formula	symmetry	system	functional	remark	result
ScAgPtO4	Imma	neutral Va_O center (next to 1 Ag, 2 Pt and 1 Sc), 28 atoms per supercell	HSE06	-	calculated widest gap near the Fermi level 1.522 eV; calculated gap between filled and empty levels 1.522 eV
LaTa2Fe3	P4/mmm	-	r²SCAN+rVV10	-	volume 15.9 Å³/atom
V11Mo	Immm	(001) surface, 12.6 Å film	LDA	-	work function 5.14 eV
Sr2Zn6Ga3	-	(10-10) film, about 13 Å thick (on the ordered crystal's own axes), with Tl for the outermost Ga	PBEsol	-	work function 3.38 eV
La2PdAs2	P6_3/mmc	neutral La_Pd center, 30-atom simulation cell, with respect to the elemental phases	optB88-vdW	doubtful: it includes the strain energy of another functional's geometry	formation energy 2.66 eV
ordered Mg0.5Cd0.5O	Pmmn	(010)-oriented surface, 9.0 Å slab	SevenNet-0+D3(BJ) (machine-learned potential)	-	surface energy 0.95 J/m2
Ba2SrMg	P4mm	-	r²SCAN+SOC	-	density of states within about 0.2 eV of the Fermi level 1.287 states/eV per atom; mean Fermi velocity 2.662 10⁵ m/s
ordered Zr0.75Ti0.25N	I4/mmm	(100)-oriented surface, 9.0 Å slab	r²SCAN+SOC	-	surface energy 1.54 J/m2
Sc2Pt11AuIn2	I4/mmm	-	PBEsol	-	formation energy -0.71 eV/atom
Ba2BiTaO6	R-3	Sb substituting for Bi, 1 in 4	r²SCAN	-	lattice constant a 6.116 Å; lattice constant c 14.65 Å; mean distance from the doped site to its 6 nearest neighbours 2.335 Å; change in volume per atom 0.141 %
La3SeO3	R-3	-	HSE06	-	density 5.940 g/cm³; mean distance to the nearest neighbour 2.506 Å; lattice constant a 7.029 Å; lattice constant c 21.32 Å; mean distance from Se to its 6 nearest neighbours 3.113 Å
delafossite CuInO2	-	Mo_In center, substituted fraction x = 1/7	PBEsol	-	net spin moment of the cell 2.927 μB; largest spin moment on one atom 2.254 μB
Cd2Zn6SeS5Te2	Cm	-	HSE06	-	formation energy -0.75 eV/atom
HfTa2Mn3	P4/mmm	(110)-oriented surface, 8.6 Å slab	HSE06	-	net magnetic moment 0.60 μB/atom
LiCuZnHfS4	P222	-	vdW-DF3-opt2	-	calculated band gap 1.28 eV
Y3Ir2NiAl3	P-62m	-	OFR2	-	calculated band gap 0.00 eV
HfTaNb2S8	C2/m	-	LDA	-	density of states within about 0.4 eV of the Fermi level 0.381 states/eV per atom
Rh5Pt2	I4/mmm	-	PET-OMat-S (machine-learned potential)	-	elastic constant C44 116.6 GPa; Poisson's ratio (Hill average) 0.303; longitudinal speed of sound in a polycrystal 5.146 km/s; transverse speed of sound in a polycrystal 2.733 km/s; elastic Debye temperature 372.9 K
InAl2NP2	I-4m2	(100)-oriented surface, 7.5 Å slab	HISS	-	ionization energy 5.45 eV
YRuSi	Pnma	(010)-oriented surface, 6.4 Å slab	PET-OMat-S (machine-learned potential)	-	surface energy 1.51 J/m2
WTiMo2Se8	Imm2	neutral Mo vacancy, 24-atom cell	GFN1-xTB (tight binding)	-	density of states within about 0.4 eV of the Fermi level 0.619 states/eV per atom
ordered ScSi0.25Ge0.75	Cm	-	r²SCAN	-	mean distance from Si to its 2 nearest neighbours 2.525 Å; mean distance from Ge to its 2 nearest neighbours 2.575 Å
La3Rh9P2	P-3m1	neutral Va_P center, 28 atoms per supercell	r²SCAN	-	mean outward shift of the defect site's first shell of neighbours -0.213 Å; largest shift of a host atom 0.334 Å
BaZn3P3	Pm-3n	neutral P-on-Zn antisite, 28-atom cell, from the pure elements	BEEF-vdW	doubtful: it includes the strain energy of another functional's geometry	formation energy 0.44 eV
WMo8	I4/mmm	neutral W_Mo center (next to 8 Mo), in the tungsten-rich limit, using a cell of 27 atoms	PET-MAD-S 1.6 (machine-learned potential)	-	formation energy -0.01 eV
Ta3W	R-3m	neutral Ta vacancy, 32-atom cell	HSE06	-	density of states within about 0.4 eV of the Fermi level 0.825 states/eV per atom
GaAl7P7As	Cm	Si substituting for Al (site 5 of 7), 14.3% Si	r²SCAN+D3(BJ)	-	calculated gap between filled and empty levels 0.000 eV
Pt2Ni	I4_1/amd	(001)-oriented surface, 5.7 Å slab	r²SCAN	-	mean distance to the nearest neighbour 2.648 Å; distance between the film's outermost nuclei 3.902 Å; shortest distance between two atoms 2.623 Å
Ti2InN MAX phase	-	Sn_In center, substituted fraction x = 1/8	PBEsol	-	substitution energy -0.10 eV
MgCoCrS4	Imma	neutral Co vacancy, 28-atom cell	PBEsol+SOC	-	net spin moment of the cell 9 μB; largest spin moment on one atom 2.411 μB; largest orbital moment on one atom, in size 0.021 μB
Cd3STe2	Imm2	neutral Te vacancy, 30-atom cell	r²SCAN	-	mean outward shift of the defect site's first shell of neighbours -0.142 Å; largest shift of a host atom 0.880 Å
SrPtAu11	P-1	neutral Va_Au center (site 2 of 7), 26-atom simulation cell, with respect to the elemental phases	vdW-DF-cx	doubtful: it includes the strain energy of another functional's geometry	formation energy 1.47 eV